Calculated properties

Mg_Ti defect 1.8 Å beneath the Si-terminated (111) surface of C54-TiSi₂, shortest axis a, longest axis c by rev-vdW-DF2 (remark: this method missed its lab check on pure metals; the clean surface is partly reconstructed) -> substitutional formation energy E_form (Mg supplied by solid magnesium, Ti removed to solid titanium) 1.84 eV, segregation energy relative to the equivalent site 4.7 Å below the surface (negative if this site is favored) -0.93 eV
gaseous Si2Cl6, name: hexachlorodisilane (HCDS) by PBE0-D3(BJ)//ωB97X-D3(BJ) -> ionization energy without geometry relaxation 10.35 eV, IP_ad 9.63 eV